First-principles data

1. the gas-phase dissociative ionization e⁻ + Ru(CO)4(PH3) → Ru(CO)3(PH3)⁺ + CO + 2 e⁻: PBE0-D3(BJ)//ωB97X-D3(BJ) (remark: not checked against measurements) thermochemical threshold at 0 K 8.40 eV
2. gas-phase ion-pair dissociation e⁻ + LuOF → LuF⁺ + O⁻ + e⁻: CCSD(T)//ωB97X-D3(BJ) (remark: not checked against measurements) thermochemical threshold at 0 K 10.75 eV
3. the gas-phase ion-pair formation e⁻ + TiI4 → TiI3⁺ + I⁻ + e⁻: PBE0-D3(BJ)//ωB97X-D3(BJ) (remark: not checked against measurements) thermochemical threshold at 0 K 7.76 eV
4. gas-phase DEA reaction TiFCl3 + e⁻ → TiCl3⁻ + F: CCSD(T)//ωB97X-D3(BJ) (remark: not checked against measurements; a large triples correction) thermochemical threshold at 0 K 3.63 eV
5. the gas-phase dissociative electron attachment e⁻ + Mo(vinyl)F5 → Mo(vinyl)F4⁻ + F: r²SCAN-D4//ωB97X-D3(BJ) (remark: not checked against measurements) thermochemical threshold at 0 K 0.95 eV
6. dissociative (e,2e) ionization of gas-phase AlH(NH2)2 to NH2⁺ and neutral AlH(NH2): r²SCAN-D4//ωB97X-D3(BJ) (remark: not checked against measurements) thermochemical threshold at 0 K 15.42 eV
7. the gas-phase dissociative electron attachment e⁻ + CoCp(CO)(N2) → Co(CO)(N2) + Cp⁻: r²SCAN-D4//ωB97X-D3(BJ) (remark: not checked against measurements; a ground state's spin is unsure) thermochemical threshold at 0 K 1.58 eV
8. gas-phase dissociative electron attachment e⁻ + MoCp(NH2)2 → MoCp(NH2)⁻ + NH2: ωB97M-V//ωB97X-D3(BJ) (remark: not checked against measurements; a ground state's spin is unsure) thermochemical threshold at 0 K 2.81 eV
9. ionizing collision of an electron with a free IrOBr4 molecule producing IrOBr3 + Br⁺ + 2e: B2GP-PLYP-D3(BJ)//ωB97X-D3(BJ) (remark: not checked against measurements) thermochemical threshold at 0 K 12.52 eV
10. gas-phase dissociative ionization e⁻ + ZrCp(NMe2)3 → ZrCp(NMe2)2 + NMe2⁺ + 2 e⁻: r²SCAN-D4//ωB97X-D3(BJ) (remark: not checked against measurements; a ground state's spin is unsure; the ion is taken intact, though it has a lower isomer) thermochemical threshold at 0 K 11.94 eV
11. the gas-phase dissociative electron attachment e⁻ + HONO → NO2⁻ + H, parent molecule: nitrous acid: r²SCAN-D4//ωB97X-D3(BJ) (remark: not checked against measurements) thermochemical threshold at 0 K 1.04 eV
12. gas-phase dissociative ionization e⁻ + ZrCl3(NMe2) → ZrCl3⁺ + NMe2 + 2 e⁻: ωB97M-V//ωB97X-D3(BJ) (remark: not checked against measurements) thermochemical threshold at 0 K 11.71 eV
13. reaction CHBr(g) + e⁻ → CH(g) + Br⁻(g): ωB97M-V//ωB97X-D3(BJ) (remark: not checked against measurements; a ground state's spin is unsure) thermochemical threshold at 0 K 0.08 eV
14. gas-phase dissociative ionization e⁻ + HfCpCl → HfCl + Cp⁺ + 2 e⁻: r²SCAN-D4//ωB97X-D3(BJ) (remark: not checked against measurements; a ground state's spin is unsure) thermochemical threshold at 0 K 12.91 eV
15. OCH2CF3⁻ + SiH3 fragmentation channel in DEA to gaseous SiH3(OCH2CF3): PBE0-D3(BJ)//ωB97X-D3(BJ) (remark: not checked against measurements) thermochemical threshold at 0 K 2.13 eV
16. the gas-phase dissociative ionization e⁻ + n-C4H10 → nBu⁺ (rearranged) + H + 2 e⁻, parent molecule: butane: B2GP-PLYP-D3(BJ)//ωB97X-D3(BJ) (remark: this method's mean absolute error is over its lab check's limit) thermochemical threshold at 0 K 11.24 eV
17. gas-phase DEA reaction YOCl + e⁻ → YCl⁻ + O: B2GP-PLYP-D3(BJ)//ωB97X-D3(BJ) (remark: not checked against measurements) thermochemical threshold at 0 K 6.11 eV
18. gas-phase dissociative electron attachment e⁻ + BMe2(OtBu) → BMe2 + OtBu⁻: r²SCAN-D4//ωB97X-D3(BJ) (remark: not checked against measurements) thermochemical threshold at 0 K 3.71 eV
19. CH2⁻ + CH3 fragmentation channel in DEA to gaseous C2H5, parent molecule: ethyl radical: r²SCAN-D4//ωB97X-D3(BJ) (remark: not checked against measurements) thermochemical threshold at 0 K 3.50 eV
20. the gas-phase dissociative electron attachment e⁻ + ZrCl4(py) → ZrCl4⁻ + pyridine, py: pyridine: PBE0-D3(BJ)//ωB97X-D3(BJ) (remark: not checked against measurements) thermochemical threshold at 0 K -0.63 eV
21. Al(OH)2⁺ + Cl + 2e⁻ channel in electron ionization of gaseous AlCl(OH)2: CCSD(T)//ωB97X-D3(BJ) (remark: not checked against measurements; a structure keeps a stray imaginary mode) thermochemical threshold at 0 K 12.36 eV
22. gas-phase dissociative electron attachment e⁻ + Cu(acac)(NCMe) → Cu(acac)⁻ + MeCN, NCMe: acetonitrile, acac: acetylacetonato: r²SCAN-D4//ωB97X-D3(BJ) (remark: not checked against measurements) thermochemical threshold at 0 K 0.96 eV
23. ionizing collision of an electron with a free WHF5 molecule producing WHF4 + F⁺ + 2e: CCSD(T)//ωB97X-D3(BJ) (remark: not checked against measurements) thermochemical threshold at 0 K 21.59 eV
24. reaction NbO(NH2)3(g) + e⁻ → Nb(NH2)3(g) + O⁻(g): r²SCAN-D4//ωB97X-D3(BJ) (remark: not checked against measurements; a structure keeps a stray imaginary mode) thermochemical threshold at 0 K 6.55 eV
25. the gas-phase dissociative ionization e⁻ + GeHF2 → GeHF + F⁺ + 2 e⁻: r²SCAN-D4//ωB97X-D3(BJ) (remark: not checked against measurements) thermochemical threshold at 0 K 21.57 eV
26. gas-phase dissociative ionization e⁻ + SiF3(OtBu) → SiF3⁺ + OtBu + 2 e⁻: r²SCAN-D4//ωB97X-D3(BJ) (remark: not checked against measurements) thermochemical threshold at 0 K 14.44 eV
27. gas-phase DEA reaction MoH2F + e⁻ → MoHF⁻ + H: PBE0-D3(BJ)//ωB97X-D3(BJ) (remark: not checked against measurements) thermochemical threshold at 0 K 1.21 eV
28. gas-phase dissociative ionization e⁻ + SnMe3(NSi2H6) → SnMe3⁺ + NSi2H6 + 2 e⁻: ωB97M-V//ωB97X-D3(BJ) (remark: not checked against measurements) thermochemical threshold at 0 K 10.07 eV
29. F⁻ loss from gaseous TaF5(thf) upon electron attachment to leave TaF4(thf), thf: tetrahydrofuran: ωB97M-V//ωB97X-D3(BJ) (remark: not checked against measurements) thermochemical threshold at 0 K 2.99 eV
30. gas-phase ion-pair dissociation e⁻ + Ta(O)H2 → TaH2⁺ + O⁻ + e⁻: ωB97M-V//ωB97X-D3(BJ) (remark: not checked against measurements) thermochemical threshold at 0 K 14.28 eV
31. the gas-phase dissociative ionization e⁻ + CH2OH → HCHO⁺ + H + 2 e⁻, parent molecule: hydroxymethyl radical: ωB97M-V//ωB97X-D3(BJ) (remark: not checked against measurements) thermochemical threshold at 0 K 11.99 eV
32. gas-phase dissociative ionization e⁻ + SnMeCl → SnMe⁺ + Cl + 2 e⁻: CCSD(T)//ωB97X-D3(BJ) (remark: not checked against measurements) thermochemical threshold at 0 K 10.74 eV